With r²SCAN, we obtain for Mg3Pt3In [R-3m] an electric field gradient (EFG) Vzz at magnesium nuclei of 2.43 ×10²¹ V/m², a quadrupole asymmetry parameter for magnesium of 0.11, a magnitude of CQ(Mg) of 11.7 MHz, a highest Mg NQR frequency of 3.49 MHz, an electric field gradient (EFG) Vzz at indium nuclei of 14.0 ×10²¹ V/m² and a quadrupole asymmetry parameter for indium of 0.00.
Calculations on Mg5Zn12Al2 [C2/m] with r²SCAN yield an electric field gradient (EFG) Vzz at aluminum nuclei of -0.58 ×10²¹ V/m², a quadrupole asymmetry parameter for aluminum of 0.57, a magnitude of CQ(Al) of 2.06 MHz and a highest Al NQR frequency of 0.585 MHz.
Calculations on InGaSe3 [Cmc21] with r2SCAN+rVV10 yield an electric field gradient (EFG) Vzz at indium nuclei of 2.79 ×10²¹ V/m², a quadrupole asymmetry parameter for indium of 0.65, a magnitude of CQ(In) of 52.1 MHz, a highest In NQR frequency of 8.38 MHz, an electric field gradient (EFG) Vzz at gallium nuclei of 3.30 ×10²¹ V/m² and a quadrupole asymmetry parameter for gallium of 0.86.
Calculations on Cu2Ga2Al [Pmmn] with r²SCAN yield an electric field gradient (EFG) Vzz at aluminum nuclei of 1.72 ×10²¹ V/m², a quadrupole asymmetry parameter for aluminum of 0.51, a magnitude of CQ(Al) of 6.10 MHz and a highest Al NQR frequency of 1.75 MHz.
With r²SCAN, we obtain for CuNb4S8 [P63/mmc] an electric field gradient (EFG) Vzz at copper nuclei of 1.33 ×10²¹ V/m², a quadrupole asymmetry parameter for copper of 0.00, a magnitude of CQ(Cu) of 7.08 MHz and a highest Cu NQR frequency of 3.54 MHz.
With r2SCAN+rVV10, we obtain for NaTlCd2Br6 [C2/c] an electric field gradient (EFG) Vzz at cadmium nuclei of 5.18 ×10²¹ V/m² and a quadrupole asymmetry parameter for cadmium of 0.87.
Calculations on SrBiSb2 [P4/mmm] with r2SCAN+rVV10 yield an electric field gradient (EFG) Vzz at strontium nuclei of -1.59 ×10²¹ V/m², a quadrupole asymmetry parameter for strontium of 0.00, a magnitude of CQ(Sr) of 11.7 MHz, a highest Sr NQR frequency of 1.95 MHz, an electric field gradient (EFG) Vzz at bismuth nuclei of 39.6 ×10²¹ V/m² and a quadrupole asymmetry parameter for bismuth of 0.00.
Calculations on SrGa2Si2 [I4/mmm] with r²SCAN yield an electric field gradient (EFG) Vzz at strontium nuclei of -0.97 ×10²¹ V/m², a quadrupole asymmetry parameter for strontium of 0.00, a magnitude of CQ(Sr) of 7.15 MHz, a highest Sr NQR frequency of 1.19 MHz, an electric field gradient (EFG) Vzz at gallium nuclei of -5.17 ×10²¹ V/m² and a quadrupole asymmetry parameter for gallium of 0.00.